CaMgAuAl (space group Amm2, No. 38) by DFT (r2SCAN) => zz component of the Mg electric-field-gradient tensor in its principal axis system -1.14 ×10²¹ V/m², magnesium electric field gradient (EFG) asymmetry parameter 0.89, Mg quadrupolar coupling constant CQ (absolute value) 5.49 MHz, highest-frequency Mg NQR line 1.48 MHz, zz component of the Al electric-field-gradient tensor in its principal axis system 1.30 ×10²¹ V/m², aluminum electric field gradient (EFG) asymmetry parameter 0.63
Cs3Bi3SnS8 (space group R-3m, No. 166) by r2SCAN+rVV10 => volume per atom 31 A^3/atom